compound; symmetry; functional; net magnetization [Bohr magnetons per atom]
K4Cu4Co3S8; #1; r2SCAN; 0.26
Cs3CrO4Cl; #140; r2SCAN; 0.00
Mg3ZrTaN5; #8; r2SCAN; 0.00
Ca3Ir3Ge5; R3m; r2SCAN; 0.00